{"formula": "triclinic Nd2GdAuO6", "sg": "P-1", "xc": "DFT-r2SCAN", "hole effective mass at 21° from the normal to the ac plane [mₑ]": 1.6, "mh at 14° to the (001) plane normal [mₑ]": 1.8, "mh at 15° to [100] [mₑ]": 3.7}